{"formula": "the reaction CH* → C* + H* on Co/Si-terminated CoSi(100) precovered with 15.4 Si per nm²", "case": "1.17 nm² cell", "xc": "r²SCAN+rVV10//rev-vdW-DF2", "remark": "not checked against measurements; the surface itself rearranges; the layer rearranges into a higher form than its reference, and a lower one may exist; the slab's lower magnetic state isn't used", "energy of reaction with all species adsorbed separately [eV]": 0.72}
{"formula": "MoBr2* → MoBr* + Br* on Mo(110) precovered with 6.2 Br/nm²", "case": "1.12 nm² cell", "xc": "optB88-vdW//rev-vdW-DF2", "remark": "this method puts whole depositions too far uphill; an adsorbed state may be short-lived", "energy of reaction with all species adsorbed separately [eV]": -0.88}
{"formula": "hydrogenated amorphous SiC with 42 atomic percent hydrogen (simulated as Si40C44H60)", "case": "reaction Si-C + CH3OH → Si-OCH3 + H-C of one molecule with one Si-C bond, at one 1.88 Å bond picked for a low transition state, with the attacked Si bonded to 4 C, and the leaving C to 4 Si at angles of 85°, 119° and 137° to the bond", "xc": "rev-vdW-DF2 on r²SCAN+rVV10 geometries", "remark": "the same calculation in r2SCAN+rVV10 missed its lab check on reaction energies; the glass is a bond-switching model; other bonds change too; the attacked bond doesn't fully break", "energy of the product minus that of the free molecule plus the empty glass [eV]": 0.97}
{"formula": "reaction Si3H8* → SiH3SiH2* + SiH3* on Si-terminated PtSi(011) (axes b < a < c) precovered with 15.8 Si per nm²", "case": "1.58 nm² cell", "xc": "optB88-vdW//rev-vdW-DF2", "remark": "not checked against measurements; the surface itself rearranges; the layer rearranges into a lower form than its reference; the search may have missed a lower arrangement of the layer", "energy of reaction with all species adsorbed separately [eV]": -1.69}
{"formula": "Pt(111): cyclo[C(O)CCH2CH2CHCCH2CH2]* → cyclo[C(O)CCHCH2CHCCH2CH2]* + H*", "xc": "r²SCAN+rVV10//rev-vdW-DF2", "remark": "not checked against measurements", "energy of reaction with all species adsorbed separately [eV]": -0.62}
{"formula": "the reaction CHCCH* → CHCC* + H* on Al/Ru-terminated RuAl(110)", "xc": "r²SCAN+rVV10//rev-vdW-DF2", "remark": "not checked against measurements; the slab's lower magnetic state isn't used", "energy of reaction with all species adsorbed separately [eV]": -0.42}
{"formula": "(100)-oriented Si0.5Ge0.5 with a 2×1 surface whose dimer atoms each carry one H", "case": "etch step (*Ge)(*Si)GeH2 + H(g) → (*Si)GeH3 + *Ge• (H• breaking the Ge-Ge back bond; once the site has reacted with 1 H2), at a site with one Ge that starts bonded to H at 1.53, H at 1.54, Si at 2.39 and Ge at 2.43 Å, whose 2.43 Å bond breaks, 1.22 nm² cell", "xc": "rev-vdW-DF2//r²SCAN+rVV10", "remark": "not checked against measurements; one random arrangement of the alloy", "energy change on forming the product from the separated reactants [eV]": -1.12}
{"formula": "fragmentation of surface-bound MoN(PF3)3 into surface-bound MoN(PF3)2 and PF3 on the (001) face of beta-Mo2N terminated by molybdenum and nitrogen", "xc": "optB88-vdW//rev-vdW-DF2", "remark": "this method puts whole depositions too far uphill; the program warned about an electronic state", "energy of reaction with all species adsorbed separately [eV]": -0.09}